Simulation summary

Q: What does HSE06 on r2SCAN geometries give for an O atom (bonded to 1 In and 3 Ga; 2.88 Å from the defect) at interstitial H (charge +1; as a hydroxyl; nearest metals In at 2.5 Å, In at 2.7 Å, Ga at 2.7 Å, Ga at 2.9 Å and In at 3.1 Å) in am-InGaZnO₄ (remark: such values missed their lab check; a learned potential made the glass)?
A: The ¹⁷O quadrupolar coupling constant C_Q is -2.41 MHz.

Q: What does HSE06 on r2SCAN geometries give for an O atom (bonded to 2 In and 1 Ga at 1.86 to 2.26 Å) in amorphous InGaZnO_x (In/Ga/Zn molar ratio 2/1/1) (quenched, defect-free, sample ID 7) (remark: such values missed their lab check; a learned potential made the glass)?
A: The ¹⁷O quadrupolar coupling constant C_Q is 5.58 MHz.

Q: What does r2SCAN give for an O atom (bonded to 1 Ga and 3 Zn; 2.73 Å from the defect) at an O vacancy (charge 0; the missing O was bonded to 1 Ga and 3 Zn; nearest metals Zn at 1.5 Å, Zn at 1.6 Å, Zn at 1.9 Å, Ga at 2.6 Å and Zn at 3.1 Å) in amorphous InGaZnO_x (In/Ga/Zn molar ratio 1/3/6) (remark: such values missed their lab check; a learned potential made the glass; includes a lasting rearrangement of the glass)?
A: The ¹⁷O quadrupolar coupling constant C_Q is -3.26 MHz and the asymmetry ηQ of the quadrupole coupling tensor is 0.63.